Computed values

## Pd5Pt3As16 (space group R-3, #148)
r2SCAN+rVV10 results
volume: 18.0 Å³ per atom

## Na2LaInPb4(114) slab (space group I4/mmm, #139)
r2SCAN+rVV10 results
vacuum work function: 3.46 eV